single Cu adatom on Ru(0001) with Sb in a quarter of its top layer
functional: DFT (PBEsol)
remark: the added element's arrangement is assumed
nearest-neighbour distance to Ru at the preferred adsorption site: 2.51 Å
vertical adatom height in the most favourable adsorption site, referenced to the clean surface's outermost atom: 1.53 Å
Bader charge at the preferred adsorption site: 0.03 e
abs(ms) of the adatom from Hirshfeld partitioning, lowest-energy adsorption site: 0.00 μB